rearranged fluorinated (0001) surface of hexagonal La$_{2}$O$_{3}$, with F, after uptake of 3.3 HF per nm², 1.20 nm² surface cell by r²SCAN+rVV10 (remark: a rebuilt layer, which a real surface needn't reach; from a provisional projection) => mean F-La ICOHP (added F bonded to 3 La, with at least one of those over 0.6 Å above it) -2.86 eV, mean F-La bond order ICOBI (added F bonded to 3 La, with at least one of those over 0.6 Å above it) 0.31